Computed values

harmonic transition-state theory on r2SCAN+rVV10//rev-vdW-DF2 predicts that the decomposition of surface-bound SiHF2 to surface-bound SiF2 and hydrogen adatom on Rh(100) (remark: the same calculation in rev-vdW-DF2 missed its lab check on barriers; no saddle was found on the path) has a log10(k1/s⁻¹), forward step, T = 200 °C of 13.0, a log10(k1/s⁻¹), forward step, T = 300 °C of 13.1, a log10(k1/s⁻¹), forward step, T = 400 °C of 13.1 and a common logarithm of the rate constant of the back reaction in s⁻¹ per site, at 300 °C and unit coverages of 2.7.

rev-vdW-DF2 gives the band of the torsion of OH bonded to Si (mixed with the rock of CH3 bonded to C; the higher in wavenumber of 2 such; one mode per cell) at the reacting site after the step O-H* + SiMe3(NEt2) → O-SiMe2(NEt2)* + CH4 on α-cristobalite SiO2(101) with 4.9 single silanols per nm² (1.6 nm² cell) (remark: such values missed their lab check in r2SCAN+rVV10; the product may have lower forms) a harmonic vibrational frequency of 1020 cm^-1.

DD-RSH-CAM predicts that a substitutional Pt impurity at the Zn site (Pt_{Zn}) in rhombohedral IGZO (R3m, No. 160) (remark: spin-orbit coupling matters here, and is left out; less sure for a partly filled d or f shell; the host's gap may be too wide) has a (3+/2+) charge transition level above the VBM of 1.08 eV.

GGA-PBEsol predicts that the polar Pca2₁ phase of Hf0.5Zr0.5O2 with 3.12 cat.% La and 3.12 cat.% P (fully relaxed Hf15Zr15LaPO64 supercell, one special quasi-random structure) (remark: not checked against measurements) has a polycrystalline bulk modulus in the Hill approximation of 196 GPa and a polycrystalline shear modulus in the Hill approximation of 94 GPa.